* tetragonal ordered Y2Sn0.5Si0.5S (space group I-4m2): r2SCAN ΔEf -1.58 eV atom⁻¹
* rhombohedral Mg2N (space group R-3m): PET-OMAD-S (machine-learned potential) (remark: doubtful: it includes the strain energy of another functional's geometry) ΔEf -0.58 eV atom⁻¹